formula	space group	functional	cell volume per atom [Å³/atom]
TlMn2S4	P2/m	r2SCAN	22.7
Ni5Ge	Cmme	r2SCAN	10.9
La3InO6	Cmc21	r2SCAN	16.4
HfZr5C4	C2/m	r2SCAN	15.5